Calculated properties

tetragonal RbCl₂ (I4/mmm) by r2SCAN+D3(BJ)-ATM → ΔEf -1.60 eV/atom
monoclinic Al₅Ni₂Ru₃ (P2/m) by BEEF-vdW → ΔEf -0.73 eV/atom